{"formula": "Ti2CrPt9 intermetallic", "sg": "P4/mmm, No. 123", "case": "(110) plane strained biaxially by -3%, remaining dimensions unchanged", "xc": "MACE-MPA-0 (machine-learned potential)", "strain energy E_s [meV/atom]": 54.59, "average in-plane normal stress (+ tensile, − compressive) [GPa]": -20.73}
{"formula": "tetraindium triselenide (In4Se3)", "sg": "Pnnm, No. 58", "case": "under +5.4% shear between [010] and [001]", "xc": "DFT-r2SCAN", "strain energy E_s [meV/atom]": 6.082, "shear stress [GPa]": 1.248}
{"formula": "TiCr2", "sg": "Fd-3m", "case": "-2.4% uniaxial strain along [111]", "xc": "DFT-r2SCAN", "remark": "doubtful", "strain energy E_s [meV/atom]": 5.350}
{"formula": "In4Ga2AlAs7", "sg": "C2", "case": "-1.6% biaxial strain in the (001) plane", "xc": "DFT-r2SCAN", "strain energy E_s [meV/atom]": 4.935, "average in-plane normal stress (+ tensile, − compressive) [GPa]": -1.905}
{"formula": "Ag5Al4", "sg": "Immm", "case": "-1.2% biaxial strain in the (010) plane", "xc": "PET-OMAD-S (machine-learned potential)", "strain energy E_s [meV/atom]": 1.219, "average in-plane normal stress (+ tensile, − compressive) [GPa]": -1.206}
{"formula": "In3BN2P2", "sg": "P3m1", "case": "-2.4% biaxial strain in the (0001) plane", "xc": "PET-OMAD-S (machine-learned potential)", "strain energy E_s [meV/atom]": 11.13, "average in-plane normal stress (+ tensile, − compressive) [GPa]": -4.533}
{"formula": "face-centered cubic silver", "case": "under biaxial strain of -1.5% in the (111) plane", "xc": "EAM (force field)", "strain energy E_s [meV/atom]": 5.116, "average in-plane normal stress (+ tensile, − compressive) [GPa]": -3.329}
{"formula": "Sn5CdTe6", "sg": "C2/m", "case": "+2% uniaxial strain along [010]", "xc": "SG4", "strain energy E_s [meV/atom]": 1.540, "uniaxial normal stress (compression negative) [GPa]": 0.830}
{"formula": "face-centered cubic palladium", "case": "under biaxial strain of +1.5% in the (111) plane", "xc": "MEAM (force field)", "strain energy E_s [meV/atom]": 5.353, "average in-plane normal stress (+ tensile, − compressive) [GPa]": 3.688}
{"formula": "In2Al5Sb6As", "sg": "R3m, No. 160", "case": "under biaxial strain of -4.5% in the (0001) plane", "xc": "DFT-r2SCAN", "strain energy E_s [meV/atom]": 47.85, "average in-plane normal stress (+ tensile, − compressive) [GPa]": -6.003}
{"formula": "BaMgAgGa", "sg": "R3m", "case": "+2.4% uniaxial strain along [0001]", "xc": "PET-OMAD-S (machine-learned potential)", "strain energy E_s [meV/atom]": 1.836, "uniaxial normal stress (compression negative) [GPa]": 0.904}
{"formula": "MoPt2", "sg": "Immm", "case": "+1% biaxial strain in the (010) plane", "xc": "MEAM (force field)", "strain energy E_s [meV/atom]": 3.096, "average in-plane normal stress (+ tensile, − compressive) [GPa]": 3.320}
{"formula": "TaW3Mo4Ru4Pt4", "sg": "Immm", "case": "-1.5% biaxial strain in the (001) plane", "xc": "DFT-r2SCAN", "remark": "doubtful", "strain energy E_s [meV/atom]": 11.21}
{"formula": "Li3PO4", "sg": "Pnma", "case": "+2% biaxial strain in the (010) plane", "xc": "DFT-r2SCAN", "strain energy E_s [meV/atom]": 2.904, "average in-plane normal stress (+ tensile, − compressive) [GPa]": 2.377}
{"formula": "MnFe2CoNi", "sg": "Fmm2", "case": "+1% uniaxial strain along [010]", "xc": "PET-OMat-S (machine-learned potential)", "strain energy E_s [meV/atom]": 0.354, "uniaxial normal stress (compression negative) [GPa]": 1.056}
{"formula": "calcium gallium oxide (CaGa4O7)", "sg": "C2/c, No. 15", "case": "under +1.5% shear between [100] and [010]", "xc": "DFT-r2SCAN", "strain energy E_s [meV/atom]": 0.243, "shear stress [GPa]": 0.339}
{"formula": "TaIrCo4", "sg": "F-43m", "case": "+1.5% biaxial strain in the (001) plane, other dimensions held", "xc": "MACE-MPA-0 (machine-learned potential)", "strain energy E_s [meV/atom]": 9.069, "average in-plane normal stress (+ tensile, − compressive) [GPa]": 7.445}
{"formula": "Ta2W5 intermetallic", "sg": "C2/m, No. 12", "case": "under biaxial strain of +1% in the (001) plane", "xc": "CHGNet 0.3.0 (machine-learned potential)", "strain energy E_s [meV/atom]": 1.674, "average in-plane normal stress (+ tensile, − compressive) [GPa]": 1.668}
{"formula": "Ga2Al3BAs6", "sg": "Cm, No. 8", "case": "under biaxial strain of +2.4% in the (010) plane", "xc": "GFN1-xTB (tight binding)", "strain energy E_s [meV/atom]": 9.855, "average in-plane normal stress (+ tensile, − compressive) [GPa]": 3.117}
{"formula": "niobium gold carbide (Nb2AuC)", "sg": "P63/mmc, No. 194", "case": "under biaxial strain of +1% in the (11-20) plane", "xc": "MACE-MPA-0 (machine-learned potential)", "strain energy E_s [meV/atom]": 2.382, "average in-plane normal stress (+ tensile, − compressive) [GPa]": 2.494}
{"formula": "tungsten carbide (WC)", "sg": "P4/nmm, No. 129", "case": "(100) plane strained biaxially by +2.25%, remaining dimensions unchanged", "xc": "PET-OMAD-S (machine-learned potential)", "strain energy E_s [meV/atom]": 25.77, "average in-plane normal stress (+ tensile, − compressive) [GPa]": 16.81}
{"formula": "CdGa4P4S", "sg": "R3m", "case": "+1.5% biaxial strain in the (10-10) plane, other dimensions held", "xc": "DFT-r2SCAN", "strain energy E_s [meV/atom]": 5.371, "average in-plane normal stress (+ tensile, − compressive) [GPa]": 2.852}
{"formula": "cubic potassium tantalate", "case": "under biaxial strain of -0.5% in the (110) plane", "xc": "DFT-r2SCAN", "strain energy E_s [meV/atom]": 0.955, "average in-plane normal stress (+ tensile, − compressive) [GPa]": -2.156}
{"formula": "tantalum tungsten silicide (TaW3Si8)", "sg": "C2/m, No. 12", "case": "under +2.4% shear between [001] and [010]", "xc": "PET-OMAD-S (machine-learned potential)", "strain energy E_s [meV/atom]": 3.796, "shear stress [GPa]": 3.683}